Calculated properties

We ran r2SCAN+D4 on the Ga4Cu4Ca3 (001) surface in No. 217 (11.1 Å thick film) and found that its work function Φ is 4.28 eV. We ran LDA on the (11-20) surface of Ru3Co2Ni in P3m1 (6.6 Å film) and found that its work function Φ is 4.45 eV. When the Sc3AsS2 (10-10) surface in No. 164 (12.9 Å thick film) is calculated with optB86b-vdW, the work function Φ is 3.78 eV. We ran r2SCAN+SOC on the Pd3Se (100) surface in No. 63 (11.5 Å thick film) and found that its near-Fermi-level density of states (DOS, window half-width ≈ 0.2 eV) is 0.550 states/eV per atom. We ran r2SCAN+SOC on the Rh2ScSi (100) surface in No. 139 (8.2 Å thick film) and found that its work function Φ is 3.88 eV. When cadmium replacing bismuth (site 4 of 4) in Bi4STe5 in No. 1 (1 in every 12 substituted) is calculated with r2SCAN+D3(BJ), the computed widest gap in the density of states around EF is 0.841 eV and the computed energy gap between occupied and unoccupied states is 0.000 eV. We ran HSE06 on the CdCu2SiS3Se (010) surface in No. 8 (3.9 Å thick film) and found that its computed minimum direct band gap is 3.081 eV. We ran HSE06 on NiFeGe4 in No. 65 and found that its atomic volume is 16.8 A^3/atom. We ran BLYP+D3(BJ) on the BiLi2RbCl6 (11-20) surface in No. 148 (13.1 Å thick film) (remark: doubtful: the cells may differ in a second way, such as a distortion that only some of them made, so their differences needn't come from the stated change) and found that its computed minimum direct band gap is 3.040 eV. When the AlNiRuMn (110) surface in No. 216 (8.2 Å thick film) is calculated with HSE06 (remark: doubtful: it includes the strain energy of another functional's geometry), the surface energy per unit area is 2.11 J/m². We ran r2SCAN on a neutral silicon vacancy (site 2 of 3) in Ge3Si in No. 143 (Ge-rich environment, 72 atoms per supercell) (remark: doubtful) and found that its energy of formation is 2.68 eV. When mercury replacing boron in CuBS2 in No. 122 (1 in every 10 substituted) is calculated with PBEsol, the substitution energy E_sub is 2.07 eV. We ran MS0 on a 2D sheet of MoTaS3Te in No. 10 (1-layer) (remark: doubtful) and found that its work function Φ is 4.96 eV. We ran r2SCAN on Ni substituting for Si in LaPdGa2Si in C2 (1 in 5) and found that its unit-cell edge length a is 6.007 Å, its cell parameter along the b axis is 10.44 Å, its unit cell dimension c is 4.240 Å, its ⟨dNN⟩ (dopant site, 5-fold coordination) is 2.511 Å and its ΔV/V (per-atom volumes) is 0.089 %. When Ti3Rh2In3 in P-62m is calculated with HISS, the near-Fermi-level density of states (DOS, window half-width ≈ 0.4 eV) is 0.288 states/eV per atom. We ran MACE-MPA-0 (machine-learned potential) on AgGdSi in No. 189 and found that its K0 is 82 GPa.